According to r2SCAN, Al₂Ni₂Pd₂TiHf [Pmn2₁] (+1% (001) biaxial strain) has a longest Al–neighbour distance in the first coordination sphere of 3.127 angstrom and a (001) out-of-plane strain of -1.338 %.
At the SCAN level, Al₄InP₄Sb [R3m] shows a calculated Eg (direct) of 1.088 eV.
At the r2SCAN+SOC level, NiPdCo₄ [P6̄m2] shows a net magnetic moment μ of 1.40 Bohr magnetons per atom.
According to r2SCAN, Mn₂HgGeO₆ [R3] has a net magnetic moment μ of 0.20 Bohr magnetons per atom.